First-principles data

## HgP2 (Pna21)
r²SCAN results
hole effective mass in the Fröhlich model: 0.67 m_0
Fröhlich effective mass for electrons: 0.19 m_0

## CdI2-type HfSe2
r²SCAN results
hole effective mass in the Fröhlich model: 0.65 m_0
Fröhlich effective mass for electrons: 0.66 m_0

## cubic pyrochlore Ta2Ca2O7
r²SCAN results
hole effective mass in the Fröhlich model: 2.3 m_0
Fröhlich effective mass for electrons: 0.79 m_0

## GaNa3S3 (P21/c)
r²SCAN results
hole effective mass in the Fröhlich model: 2.1 m_0
Fröhlich effective mass for electrons: 0.31 m_0